DFT results

1. Hf$_6$CN$_2$ [P$\bar{3}$1m]: HSE06 hybrid DFT formation energy per atom -1.1 eV atom⁻¹
2. ZrTi$_2$Pt [Ama2]: HSE06 hybrid DFT formation energy per atom -0.6 eV atom⁻¹
3. MnFe14Si [Cmmm]: SOGGA (remark: doubtful: it includes the strain energy of another functional's geometry) formation energy per atom -0.1 eV atom⁻¹
4. Hf$_2$ZrS$_5$Se [P3m1]: r²SCAN+rVV10 formation energy per atom -1.8 eV atom⁻¹